{"formula": "Nb3Al2", "sg": "P4/mbm", "xc": "DFT-HSE06", "remark": "doubtful: it includes the strain energy of another functional's geometry", "formation energy [eV/atom]": -0.38}
{"formula": "PdPt₃Te₃Se₅", "sg": "R3", "xc": "DFT-r2SCAN", "formation energy [eV/atom]": -0.25}
{"formula": "Ba₂HfSe₄", "sg": "P2₁/m", "xc": "BEEF-vdW", "remark": "doubtful: it includes the strain energy of another functional's geometry", "formation energy [eV/atom]": -1.78}
{"formula": "DyAgSb₂", "sg": "P4/nmm", "xc": "SevenNet-0 (machine-learned potential)", "formation energy [eV/atom]": -0.63}
{"formula": "Cd₅ZnS₄Te₂", "sg": "Pmm2", "xc": "PET-OMat-S (machine-learned potential)", "formation energy [eV/atom]": -0.57}
{"formula": "Ba2Pt5Au5", "sg": "Pmmm", "xc": "DFT-HSE06", "formation energy [eV/atom]": -0.55}
{"formula": "Pb8Bi4IBr3", "sg": "R-3m", "xc": "PET-MAD-S 1.6 (machine-learned potential)", "formation energy [eV/atom]": -0.39}
{"formula": "ZrPd₂Au", "sg": "I4/mmm", "xc": "r2SCAN-L", "remark": "doubtful: it includes the strain energy of another functional's geometry", "formation energy [eV/atom]": -0.68}
{"formula": "Pb4CdS5", "sg": "Immm", "xc": "PET-MAD-S 1.6 (machine-learned potential)", "formation energy [eV/atom]": -0.70}
{"formula": "Mg₄HgSeTe₄", "sg": "I4̄", "xc": "DFT-PBEsol", "formation energy [eV/atom]": -0.75}
{"formula": "LaSc₅Rh₄", "sg": "P4/mmm", "xc": "r2SCAN+SOC", "remark": "doubtful: it includes the strain energy of another functional's geometry", "formation energy [eV/atom]": -0.85}
{"formula": "MnAg₃Se₄", "sg": "I4̄2m", "xc": "DFT-r2SCAN", "formation energy [eV/atom]": -0.21}
{"formula": "Si₂Te₃", "sg": "P3̄1m", "xc": "PET-OMat-S (machine-learned potential)", "remark": "doubtful: it includes the strain energy of another functional's geometry", "formation energy [eV/atom]": 0.01, "expt.": "Si2Te3 (P-31c): formation enthalpy = -18.3 kcal/mol (mass spectrometry of vapour)"}
{"formula": "La₃IrSn₃Ge₂", "sg": "P6̄2m", "xc": "BLYP", "remark": "doubtful: it includes the strain energy of another functional's geometry", "formation energy [eV/atom]": -0.55}
{"formula": "CaZn₃Ga", "sg": "I4mm", "xc": "DFT-r2SCAN", "formation energy [eV/atom]": -0.33}
{"formula": "La₄Ag₃Sn", "sg": "I4/mmm", "xc": "DFT-PBEsol", "formation energy [eV/atom]": -0.37}
{"formula": "ZrPd₂Cu", "sg": "Pmmn", "xc": "DFT-r2SCAN", "formation energy [eV/atom]": -0.62}
{"formula": "Mg₂IrSi₂", "sg": "P4/mbm", "xc": "DFT-HSE06", "remark": "doubtful: it includes the strain energy of another functional's geometry", "formation energy [eV/atom]": -0.54}
{"formula": "La₃Al₄GaSnO₁₄", "sg": "C2", "xc": "DFT-HSE06", "formation energy [eV/atom]": -3.07}
{"formula": "CuHg₂GaS₄", "sg": "I4̄2m", "xc": "TM", "remark": "doubtful: it includes the strain energy of another functional's geometry", "formation energy [eV/atom]": -0.33}
{"formula": "MgZn₂HgSTe₃", "sg": "Pm", "xc": "MACE-MPA-0 (machine-learned potential)", "formation energy [eV/atom]": -0.55}
{"formula": "BiSb₃Te₆", "sg": "P2₁/m", "xc": "MACE-MPA-0 (machine-learned potential)", "remark": "doubtful: it relaxed to a cell whose proportions differ from the given one's by over 8%", "formation energy [eV/atom]": -0.15}
{"formula": "LaBiO₃", "sg": "R3̄", "xc": "DFT-HSE06", "formation energy [eV/atom]": -2.36}
{"formula": "Y4HfC3N2", "sg": "Cm", "xc": "PET-OMat-S (machine-learned potential)", "formation energy [eV/atom]": -0.86}
{"formula": "Ca₆SnSiO₂", "sg": "Pmma", "xc": "DFT-HSE06", "formation energy [eV/atom]": -1.60}
{"formula": "TaWMo₂", "sg": "P4/mmm", "xc": "DFT-r2SCAN", "formation energy [eV/atom]": -0.14}
{"formula": "Ti₆Al₂C", "sg": "Fm3̄m", "xc": "DFT-HSE06", "remark": "doubtful: it includes the strain energy of another functional's geometry", "formation energy [eV/atom]": -0.47}
{"formula": "CoAgAl₂", "sg": "Fm3̄m", "xc": "DFT-HSE06", "remark": "doubtful: it includes the strain energy of another functional's geometry", "formation energy [eV/atom]": -0.01}
{"formula": "Ga₄NP₃", "sg": "P3m1", "xc": "PET-OMat-S (machine-learned potential)", "formation energy [eV/atom]": -0.27}
{"formula": "NaHgF₃", "sg": "R3c", "xc": "DFT (LDA)", "remark": "doubtful: it includes the strain energy of another functional's geometry", "formation energy [eV/atom]": -2.07}
{"formula": "Cs₂Rb₂Cd₄SbAs₃", "sg": "I4mm", "xc": "DFT-r2SCAN", "formation energy [eV/atom]": -0.53}
{"formula": "Heusler ScCu₂Ga", "sg": "Fm3̄m", "xc": "WC", "remark": "doubtful: it includes the strain energy of another functional's geometry", "formation energy [eV/atom]": -0.42}